Calculated properties

TaGe$_{3}$ [No. 139] was studied in DFT-PBEsol, where its mean atomic volume equals 17 Å³/atom.